First-principles data

## tetragonal calcium lanthanum nitride CaLaN (space group P4/nmm)
r2SCAN+rVV10 results
Drude plasma frequency: 3.02 eV
square root of the mean-square Fermi velocity: 4.49 ×10⁵ m/s
ρ·λ: 25.9 ×10⁻¹⁶ Ω m²
minimum unscreened plasma frequency: 1.42 eV
ħω_p (max): 3.56 eV
electrical resistivity times electron mean free path (ρ·λ) for transport along the best axis: 18.7 ×10⁻¹⁶ Ω m²